DFT results

## InGaZnO4 (amorphous, low density, 5.24 g/cm³), Zn atom (bonded to 4 O; 2.80 Å from the defect) at interstitial H (charge +1; as a hydroxyl; nearest metals Zn at 2.4 Å, In at 2.6 Å, Zn at 2.6 Å, Zn at 2.8 Å and In at 2.9 Å)
r²SCAN results
remark: such values missed their lab check; a learned potential made the glass
⁶⁷Zn quadrupolar coupling constant C_Q: -22.1 MHz
asymmetry ηQ of the quadrupole coupling tensor: 0.65